- Eu<sub>6</sub>Mg<sub>7</sub>H<sub>26</sub> in C2/m, #12: r²SCAN avg. Bader charge (Eu) 1.46 e, avg. Bader charge (Mg) 1.66 e, avg. Bader charge (H) -0.78 e
- LaCu<sub>3</sub>Ga<sub>2</sub> in P6<sub>3</sub>/mmc, #194: r²SCAN interband imaginary permittivity ε″ at 0.5 eV 52, interband imaginary permittivity ε″ at 0.75 eV 50, interband imaginary permittivity ε″ at 1 eV 33, interband imaginary permittivity ε″ at 1.25 eV 19, interband imaginary permittivity ε″ at 1.5 eV 17, interband imaginary permittivity ε″ at 2 eV 18
- MgInGaS<sub>4</sub> in Imma, #74: r²SCAN Pugh's ratio B/G 2.10, longitudinal speed of sound 5.81 km s⁻¹, sound velocity v<sub>T</sub> (shear mode) 3.13 km s⁻¹, average sound speed v<sub>avg</sub> 3.50 km s⁻¹, T<sub>Debye</sub> 380 K, κ<sub>L</sub>,min 0.90 W m-1 K-1
- Pd<sub>8</sub>Pt<sub>2</sub>Sn in C2/m, #12: r²SCAN density of states at the Fermi energy including spin-orbit interaction 1.04 per eV per atom